Calculated properties

r2SCAN meta-GGA run on MoTa2W2 [I4mm], under uniaxial strain of +1% in the [100] direction finished: lattice parameter c = 16.06 Å, volumetric mass density = 16.50 g/cm^3, nearest-neighbor distance averaged over all atoms = 2.760 Å, min. W–1NN distance = 2.728 Å, maximum first-shell bond length around tungsten = 3.264 Å, ⟨ε⊥⟩ = -0.286 %
PET-MAD-S 1.6 (machine-learned potential) run on TiPt3 [I4/mmm] finished: heat of formation = -0.88 eV/atom
GFN1-xTB (tight binding) run on Mo3S3Se2Te [Cm], +1.5% equibiaxial strain in (001), other strain components zero (remark: doubtful: it relaxed to a cell whose proportions differ from the given one's by over 8%) finished: energy relative to the unstrained structure = 4.233 meV/atom, mean biaxial stress (tension positive) = 2.319 GPa
TM run on CuGa2LiSSe3 [Cm] (remark: doubtful: it includes the strain energy of another functional's geometry) finished: heat of formation = -0.68 eV/atom
r2SCAN meta-GGA run on Ca3SSrTe3 [Amm2] finished: static k value = 13.2
DFT-LDA run on AlF9Sc2 [P-3m1], biaxial ε∥ = -1.6%, (0001) plane finished: energy relative to the unstrained structure = 2.675 meV/atom, mean biaxial stress (tension positive) = -1.868 GPa
r²SCAN+D3(BJ) run on Mo3S2SeTe3 [Cm], under 4 GPa finished: average volume per atom = 20.5 Å³ per atom
GGA-PBEsol run on HgSe2Zn [Cm] finished: heat of formation = -0.41 eV/atom
rev-vdW-DF2 run on FeSc5Se6 [P-31m] (remark: not the ground state) finished: DOS within ~0.4 eV of EF = 0.655 states/eV per atom, spin polarization P close to the Fermi level = -26.46 %, maximum local spin moment = 2.482 μB
r2SCAN meta-GGA run on BiF6InV [P3] finished: effective mass of electrons = 0.73 m0
GGA-PBEsol run on Nb2Ta3 [R-3m] finished: heat of formation = -0.01 eV/atom
r2SCAN meta-GGA run on AgF6Ti [P-1], biaxial ε∥ = +1%, (001) plane finished: net magnetic moment μ = 0.12 μB per atom